formula  symmetry  case  functional  Mo–As nearest-neighbour bond length for charge +1 [Å]  displacement of Mo from the lattice site in charge state +1 [Å]  Mo–As nearest-neighbour bond length for charge -1 [Å]  displacement of Mo from the lattice site in charge state -1 [Å]
luzonite Ga3AlAs4  P-43m  Mo on Ga's site, an ordered alloy  DFT-r2SCAN  2.49  0.01  2.45  0.01